With rev-vdW-DF2, we obtain for the reaction Ir(MeCp)(cod)* → Ir(cod)* + (MeCp)* on Ir(111) precovered with 0.6 (MeCp) per nm² (1.61 nm² cell, cod: 1,5-cyclooctadiene) (remark: this method missed its lab check on clean surfaces' barriers; the saddle is mainly another motion than the bond's breaking; it binds differently on the clean surface; the clean surface's value is doubtful) a ΔEa,app (covered − clean), with gas-phase reference states of 0.33 eV.

Calculations on the reaction RhCp(CO)2* → Rh(cyclo[CCHCHCHCH])(CO)2* + H* on Rh(111) precovered with 5.7 CO per nm² (1.57 nm² cell) with rev-vdW-DF2 (remark: this method missed its lab check on clean surfaces' barriers; the barrier may be too high, as the path starts above the reactants' lowest state; the clean surface's value is doubtful; the clean surface's cell may differ in width) yield a ΔEa,app (covered − clean), with gas-phase reference states of 0.05 eV.

Calculations on the reaction RuO2* → RuO* + O* on Ru(0001) precovered with 3.9 CO per nm² (1.02 nm² cell) with optB88-vdW//rev-vdW-DF2 (remark: the same calculation in rev-vdW-DF2 missed its lab check on clean surfaces' barriers; the clean surface was searched harder than the layer) yield a ΔEa,app (covered − clean), with gas-phase reference states of 0.50 eV.

Calculations on the reaction CuCl* + Al* → AlCl* + Cu* on Al-terminated θ-CuAl2(001) precovered with 15.7 Al per nm² (periodic surface cell of 1.46 square nanometres) with optB88-vdW//rev-vdW-DF2 (remark: the same calculation in rev-vdW-DF2 missed its lab check on clean surfaces' barriers; the surface itself rearranges; the clean surface's value is doubtful; the barrier may be too low, as DFT didn't follow the whole path; only an estimate, as no saddle converged) yield a ΔEa,app (covered − clean), with gas-phase reference states of -0.23 eV.

With rev-vdW-DF2, we obtain for the reaction Ti(N(CH3)2)2Cl2* → Ti(N(CH3)2)Cl2* + N(CH3)2* on Si-terminated C54-TiSi2(111) precovered with 17.6 Si per nm² (1.36 nm² cell) (remark: this method missed its lab check on clean surfaces' barriers; the layer has a lower arrangement that the search missed; the saddle has no imaginary mode on a rigid slab; counts from the reactant's rearranged layer; the search may have missed a lower arrangement of the layer; DFT didn't follow the whole path; it binds differently on the clean surface) a ΔEa,app (covered − clean), with gas-phase reference states of 0.67 eV.

With optB88-vdW//rev-vdW-DF2, we obtain for the surface reaction NH3_ads → NH2_ads + H_ads on Mo(110) with 4.5 × 10¹⁴ cm⁻² of preadsorbed N(CH3)2 (periodic surface cell of 1.12 square nanometres) (remark: the same calculation in rev-vdW-DF2 missed its lab check on clean surfaces' barriers; the barrier may be too high, as the path starts above the reactants' lowest state; the layer rearranges into a higher form than its reference, and a lower one may exist) a ΔEa,app (covered − clean), with gas-phase reference states of 0.50 eV.

Calculations on the reaction N2* → 2 N* on Co/Si-terminated CoSi(100) precovered with 15.4 Si per nm² (1.17 nm² cell) with optB88-vdW//rev-vdW-DF2 (remark: the same calculation in rev-vdW-DF2 missed its lab check on clean surfaces' barriers; the surface itself rearranges; it binds differently on the clean surface) yield a ΔEa,app (covered − clean), with gas-phase reference states of -1.02 eV.

With optB88-vdW//rev-vdW-DF2, we obtain for the dissociation of adsorbed SiH2I2 into adsorbed SiHI2 and H on O-covered, Si-terminated tetragonal MoSi2(112) (12.1 O nm⁻²) (periodic surface cell of 1.24 square nanometres) (remark: the same calculation in rev-vdW-DF2 missed its lab check on clean surfaces' barriers; the layer has a lower arrangement that the search missed; the surface itself rearranges; may include a further rebuilding of the surface; it binds differently on the clean surface) a ΔEa,app (covered − clean), with gas-phase reference states of 0.63 eV.

Calculations on the reaction Si2H6* → 2 SiH3* on Ni/Si-terminated NiSi(111) precovered with 2.6 Si per nm² (periodic surface cell of 1.16 square nanometres) with optB88-vdW//rev-vdW-DF2 (remark: the same calculation in rev-vdW-DF2 missed its lab check on clean surfaces' barriers; it binds differently on the clean surface) yield a ΔEa,app (covered − clean), with gas-phase reference states of 0.10 eV.